bixbyite Y₂O₃, vacancy-assisted diffusion of substitutional Sc on Y sites, path: the lowest for long-range travel, charge -3 by r²SCAN (remark: a rival form or path lies close; not checked against measurements) => migration volume (positive if pressure raises the barrier) 10.3 Å³, dE_m/dε for in-plane biaxial strain, (001) plane (ε > 0 in tension, min. over orientations) -193 meV/%, dE_m/dε for in-plane biaxial strain, (001) plane (ε > 0 in tension, max. over orientations) 17 meV/%, lowest (signed) strain coefficient of the migration energy among orientations, under uniaxial tension along [110] -104 meV/%, (∂Em/∂ε)_max over orientations, uniaxial stress along [110], tension positive 50 meV/%
rhombohedral perovskite AlLaO₃, F interstitial migration, path: the lowest for long-range travel within one plane, charge +1 by r²SCAN (remark: rough, as the host's stress is far from linear; depends on the cell's size; a rival form or path lies close; not checked against measurements) => migration volume (positive if pressure raises the barrier) 1.9 Å³, slope of migration energy vs. tensile biaxial strain in the (001) plane 19 meV/%, lowest (signed) strain coefficient of the migration energy among orientations, under uniaxial tension along [100] -75 meV/%, (∂Em/∂ε)_max over orientations, uniaxial stress along [100], tension positive 49 meV/%
BN in F-43m, Ni migration by the interstitial mechanism, path: the lowest for long-range travel, charge +2 by r²SCAN (remark: a rival form or path lies close; not checked against measurements) => migration volume (positive if pressure raises the barrier) 1.7 Å³, dE_m/dε for in-plane biaxial strain, (001) plane (ε > 0 in tension, min. over orientations) -121 meV/%, dE_m/dε for in-plane biaxial strain, (001) plane (ε > 0 in tension, max. over orientations) -36 meV/%, lowest (signed) strain coefficient of the migration energy among orientations, under uniaxial tension along [110] -173 meV/%, (∂Em/∂ε)_max over orientations, uniaxial stress along [110], tension positive 137 meV/%